DFT results

At the r2SCAN+rVV10 level, a surface Cu atom (bonded to 9 Cu, and to N of the adsorbate; 0.3 Å above the adsorbate-free surface's top heavy atom; one of 2 alike) beside intact adsorbed Zr(NMe2)4 on clean Cu(111) (adsorbate coverage of 0.67 per nm²) shows a smallest bonded Cu–Cu distance of 2.53 Å, a maximum Cu–Cu bond length of 2.70 Å and an interatomic distance of the Cu-N bond (substrate to adsorbate) of 2.15 Å.